Calculated properties

Crystal; Symmetry; Functional; Bulk elastic modulus [GPa]
CaBi2HfO6; R3, no. 146; MACE-MPA-0 (machine-learned potential); 84